Computed values

At the LDA level, TiNbC2 (11-20) (No. 166) (7.7 Å thin film) shows an E_vac − E_F of 4.18 eV.

According to PBE, B2 TiOs (110) (No. 221) (8.7 Å thin film) has an E_vac − E_F of 4.53 eV.

According to PBEsol, tetragonal WSi2 (110) (No. 139) (11.3 Å thin film) has an E_vac − E_F of 4.39 eV. Experiment gives WSi2 (I4/mmm) a work function of 4.7 eV (300 K).

According to PBE, TiNbO4 (100) (No. 65) (9.9 Å thin film) has an E_vac − E_F of 4.81 eV.